Simulation summary

compound  symmetry  system  method  result
α-TeO2  P41212  Se on O's site  hybrid DFT (HSE06)  distance from the Se atom to its nearest neighbour, O (charge +4) 1.72 Å; displacement of the Se atom from the lattice site (charge +4) 1.09 Å; distance from the Se atom to its nearest neighbour, O (charge +2) 1.82 Å; displacement of the Se atom from the lattice site (charge +2) 0.77 Å; distance from the Se atom to its nearest neighbour, Te (charge 0) 2.46 Å; displacement of the Se atom from the lattice site (charge 0) 0.49 Å
orthorhombic MoO3  -  point defect Se_O, Wyckoff position 4c, coordinated by 1 Mo at an average distance of 1.67 Å  r2SCAN+rVV10  distance from the Se atom to its nearest neighbour, O (charge +6) 1.70 Å; displacement of the Se atom from the lattice site (charge +6) 1.21 Å; distance from the Se atom to its nearest neighbour, O (charge +4) 1.80 Å; displacement of the Se atom from the lattice site (charge +4) 0.59 Å; distance from the Se atom to its nearest neighbour, O (charge +2) 1.81 Å; displacement of the Se atom from the lattice site (charge +2) 0.47 Å